DFT results

With r2SCAN+rVV10, we obtain for the reaction Y-O + H2O → Y-OH + H-O of one molecule with one Y-O bond in Y₂O₃ (amorphous) (at one 2.18 Å bond picked as typical, with the attacked Y bonded to 6 O, and the leaving O to 5 Y at angles of 85°, 103°, 118° and 150° to the bond, in the product) (remark: a learned potential made the glass; other bonds change too; the molecule falls apart with no barrier; the attacked bond doesn't fully break) a net Bader charge of the yttrium atom under attack of 2.18 e, a QTAIM charge of the leaving O atom of -1.43 e, a QTAIM charge of the molecule's O atom of -1.40 e and an AIM charge on the hydrogen atom being transferred of 0.63 e.

Calculations on the reaction Y-O + HF → Y-F + H-O of one molecule with one Y-O bond in Y₂Si₂O₇ (amorphous) (at one 2.19 Å bond picked as typical, with the attacked Y bonded to 7 O, and the leaving O to 1 Si and 2 Y at angles of 97° and 123° to the bond, before the molecule comes) with r2SCAN+rVV10 (remark: a learned potential made the glass) yield a net Bader charge of the yttrium atom under attack of 2.23 e and a QTAIM charge of the leaving O atom of -1.54 e.